Q: What does GGA-PBEsol give for Sn5Pb3O12 [P1]?
A: The transverse speed of sound in a polycrystal is 2.257 km/s and the elastic Debye temperature is 306.6 K.

Q: What does r2SCAN meta-GGA give for AlBGa2P4 [Amm2] (uniaxial strain ∥ [010]: -3%)?
A: The energy relative to the unstrained cell is 9.531 meV/atom and the uniaxial stress, positive in tension is -5.695 GPa.

Q: What does MS2 give for NbSnSeTe3 [P3m1]?
A: The density of states within about 0.2 eV of the Fermi level is 0.790 states/eV per atom.

Task: estimate the GGA-PBEsol result for NiRu [P3m1].
Answer: volume 12.1 Å³ per atom